First-principles data

K8H3Br4Cl (R-3m) was studied in r2SCAN+rVV10, where its electron band mass equals 0.60 m_e.
FIRa (P4/nmm, no. 129) was studied in HSE06, where its calculated E_gap equals 5.20 eV.
Rb2CeI6 (P21/c) was studied in r2SCAN+rVV10, where its 4p-projected electron count per Rb site in the occupied bands equals 6.0, its Rb 4p-band center vs. VBM (occupied states) equals -9.71 eV, its 5d-projected electron count per Ce site in the occupied bands equals 2.1, its 4f-projected electron count per Ce site in the occupied bands equals 1.1, its Ce 4f-band center vs. VBM (occupied states) equals -0.46 eV and its 5p-projected electron count per I site in the occupied bands equals 5.3.
MnSiN2 (Pna21) was studied in r2SCAN, where its manganese electric field gradient (V_zz) equals -2.35 ×10²¹ V/m², its asymmetry parameter of the electric field gradient at Mn equals 0.99, its abs(C_Q) for Mn equals 18.8 MHz, its highest NQR transition frequency for Mn equals 4.98 MHz, its silicon electric field gradient (V_zz) equals 0.38 ×10²¹ V/m² and its asymmetry parameter of the electric field gradient at Si equals 0.88.
Within r2SCAN, the 193Ir Mössbauer spectrum of La2Co3IrSi4 (P-4m2) is found to have an isomer shift (IS) at the Ir site relative to Ir metal of 0.55 mm/s.
Within r2SCAN, Se4Tb3 (I-43d, no. 220) is found to have a 5d-projected electron count per Tb site in the occupied bands of 2.0, a 4p-projected electron count per Se site in the occupied bands of 4.6 and a mean energy of the filled selenium 4p states measured from the Fermi level of -4.87 eV.
Within r2SCAN+U, iseite (Mn2Mo3O8) is found to have a separation of the two highest valence bands in the VBM spin channel of 0.00 eV.
Within r2SCAN, CFeMgMn2 (P4/mmm, no. 123) is found to have a partial DOS of Mn 3d states at E_F per eV and Mn atom of 0.49, a partial DOS of Fe 3d states at E_F per eV and Fe atom of 0.89 and a partial DOS of C 2p states at E_F per eV and C atom of 0.13.
Within r2SCAN shifted to the HSE06 gap, Na3MnV3S8 (R-3m) is found to have a refractive index at 589 nm (E ⊥ c) of 2.16 and a refractive index at 589 nm for light polarized along c of 2.39.
Within r2SCAN, TlCuPuS3 (Cmcm) is found to have a NN Cu–S separation of 2.29 angstrom, a NN Pu–S separation of 2.70 angstrom and a NN Tl–S separation of 3.26 angstrom.
Cu2V3 (I4/mmm, no. 139) was studied in r2SCAN, where its mean net atomic charge of V from Bader analysis equals 0.35 e and its mean net atomic charge of Cu from Bader analysis equals -0.53 e.
K2ZrI4Cl2 (C2/m) was studied in r2SCAN+rVV10 shifted to the HSE06 gap, where its index of refraction at 589 nm along a principal axis tilted 29° from a equals 2.03, its principal refractive index at 589 nm (axis inclined 10° to c) equals 2.24 and its refractive index at 589 nm for light polarized along b equals 2.26.